Computed values

We ran r2SCAN+rVV10 on ReOF3 (space group P42/mnm) and found that its V_zz at the Re nucleus is -31.7 ×10²¹ V/m², its (V_xx − V_yy)/V_zz at the Re site is 0.31, its magnitude of the Re quadrupole coupling constant is 1489 MHz, its Re NQR frequency ν_NQR (highest line) is 438 MHz, its V_zz at the O nucleus is 1.91 ×10²¹ V/m² and its (V_xx − V_yy)/V_zz at the O site is 0.29.

When ZrCu2Se3 (space group P21/m) is calculated with r2SCAN+rVV10, the V_zz at the Zr nucleus is 2.90 ×10²¹ V/m², the (V_xx − V_yy)/V_zz at the Zr site is 0.33, the magnitude of the Zr quadrupole coupling constant is 12.3 MHz and the Zr NQR frequency ν_NQR (highest line) is 3.62 MHz.